Task: estimate the PW91 result for B incorporated on the C sublattice (B(C)) in TiNbC₂ [R3̄m, no. 166] (12.5% B substitution).
Answer: density of electronic states g(E) within roughly 0.4 eV on either side of the Fermi level 0.310 states/eV per atom

Task: estimate the GGA-PBEsol result for Pb substituting for Sn in VCo2Sn [Fm-3m] (1 in 8).
Answer: density of electronic states g(E) within roughly 0.4 eV on either side of the Fermi level 0.931 states/eV per atom, total magnetic moment per cell 23.73 μ_B and largest local spin magnetic moment μ_spin 1.041 μ_B

Task: estimate the GGA-PBE result for neutral Ti on the Ta site (Ti(Ta)) in TiTaAl₄ [Imma, no. 74] (supercell size: 24 atoms).
Answer: density of electronic states g(E) within roughly 0.4 eV on either side of the Fermi level 0.470 states/eV per atom

Task: estimate the r²SCAN result for a neutral vacant N site (Va(N)) in GaAlNAs [P3m1, no. 156] (supercell size: 36 atoms).
Answer: density of electronic states g(E) within roughly 0.4 eV on either side of the Fermi level 0.188 states/eV per atom

Q: What does GGA-PBEsol give for LiGe [I4₁/a, no. 88]?
A: The density of electronic states g(E) within roughly 0.4 eV on either side of the Fermi level is 0.170 states/eV per atom.

Task: estimate the GGA-PBE result for a neutral Ga vacancy in Li4Au2GaAs [R3m] (32-atom cell).
Answer: density of electronic states g(E) within roughly 0.4 eV on either side of the Fermi level 0.225 states/eV per atom

Q: What does GFN1-xTB (tight binding) give for a neutral vacant S site (Va(S)) (site 2 of 4) in Mo₃ReS₈ [Pmm2, no. 25] (supercell size: 24 atoms) (remark: doubtful: it relaxed to a cell whose proportions differ from the given one's by over 8%)?
A: The density of electronic states g(E) within roughly 0.4 eV on either side of the Fermi level is 0.207 states/eV per atom.

Task: estimate the GGA-PBE result for Ca incorporated on the La sublattice (Ca(La)) in LaIn₃ [Pm3̄m, no. 221] (1 out of 8).
Answer: density of electronic states g(E) within roughly 0.4 eV on either side of the Fermi level 0.480 states/eV per atom

Task: estimate the WC result for V₆CoNi [Pm3̄, no. 200].
Answer: density of electronic states g(E) within roughly 0.4 eV on either side of the Fermi level 1.088 states/eV per atom

Task: estimate the PW91 result for a substitutional Sb atom (Sb(In)) in fcc In (1 out of 27).
Answer: density of electronic states g(E) within roughly 0.4 eV on either side of the Fermi level 0.458 states/eV per atom

Q: What does r²SCAN give for Ru₂RhNiAl₄ [Pmm2, no. 25]?
A: The density of electronic states g(E) within roughly 0.4 eV on either side of the Fermi level is 0.272 states/eV per atom.

Q: What does GGA-PBEsol give for a neutral B interstitial defect (Bᵢ) in Co₂Ni₂Si₇Ge [Fmm2, no. 42] (supercell size: 24 atoms)?
A: The density of electronic states g(E) within roughly 0.4 eV on either side of the Fermi level is 0.247 states/eV per atom.

Q: What does GGA-PBE give for a neutral B interstitial in WMoSi4 [Pmmn] (24-atom cell)?
A: The density of electronic states g(E) within roughly 0.4 eV on either side of the Fermi level is 0.237 states/eV per atom.

Task: estimate the r²SCAN result for Zr incorporated on the Ti sublattice (Zr(Ti)) (3-fold site) in Ti₃AlC₂ MAX phase (1 out of 24).
Answer: density of electronic states g(E) within roughly 0.4 eV on either side of the Fermi level 0.297 states/eV per atom

Task: estimate the PW91 result for Sc₄AlCu₃ [Im3̄m, no. 229].
Answer: density of electronic states g(E) within roughly 0.4 eV on either side of the Fermi level 0.845 states/eV per atom

Q: What does GGA-PBEsol give for neutral Sn on the Si site (Sn(Si)) (next to 1 Si and 3 Sn) in SnSi₄C [P3m1, no. 156] ((0001) biaxial strain ε = -1.6% (indexed on the ordered crystal's axes), 24 atoms per cell)?
A: The density of electronic states g(E) within roughly 0.4 eV on either side of the Fermi level is 0.271 states/eV per atom.